Calculated properties

Formula; Space group; System; Method; Remark; Result
HfO2; Pca21; titanium atom occupying a hafnium lattice site, lowest-energy structure taken separately for each charge; DFT-r2SCAN; "the supercell may bias an open shell's anisotropy; not checked against measurements"; "change in formation energy per unit tensile biaxial strain in the (001) plane for charge state -2 with the Fermi level at the valence band maximum -40 meV/%; dE_f/dε (uniaxial stress ∥ [100], tensile ε > 0, q = -2, E_F = E_VBM) 32 meV/%"
monoclinic ZrO2; -; lithium atom occupying a zirconium lattice site, lowest-energy structure taken separately for each charge; DD-r2SCAN; "a doubtful state; the supercell may bias an open shell's anisotropy; not checked against measurements"; "dE_f/dε for biaxial strain in the (001) plane, tension positive, q = 0 -18 meV/%; dE_f/dε (uniaxial stress ∥ [100], tensile ε > 0, q = 0) -81 meV/%"
InGaZnO4; P2/m; lithium atom occupying a zinc lattice site paired with a tungsten atom occupying an indium lattice site, cation-ordered phase, lowest-total-energy configuration at each defect charge; DD-r2SCAN; "the supercell may bias an open shell's anisotropy; not checked against measurements"; "dE_f/dε for biaxial strain in the (001) plane, tension positive, q = 0 39 meV/%; dE_f/dε (uniaxial stress ∥ [100], tensile ε > 0, q = 0) -7 meV/%"
alpha-Al2O3; R-3c; germanium atom occupying an aluminum lattice site paired with an oxygen vacancy, lowest-energy structure taken separately for each charge; DFT-HSE06; "the supercell may bias an open shell's anisotropy; not checked against measurements"; "dE_f/dε for biaxial strain in the (001) plane, tension positive, q = 0 -124 meV/%; lowest slope of formation energy vs. tensile strain among defect orientations, uniaxial stress along [100], charge 0 -62 meV/%; strain derivative of the defect formation energy for uniaxial stress along [100] (tensile strain positive), charge state 0, maximum over defect orientations -15 meV/%"
quartz (SiO2); P3221; palladium atom occupying a silicon lattice site, lowest-energy structure taken separately for each charge; HSEsol; "the spin is unsure; the supercell may bias an open shell's anisotropy; not checked against measurements"; "dE_f/dε for biaxial strain in the (001) plane, tension positive, q = 0 34 meV/%; lowest slope of formation energy vs. tensile strain among defect orientations, uniaxial stress along [100], charge 0 -27 meV/%; strain derivative of the defect formation energy for uniaxial stress along [100] (tensile strain positive), charge state 0, maximum over defect orientations 39 meV/%"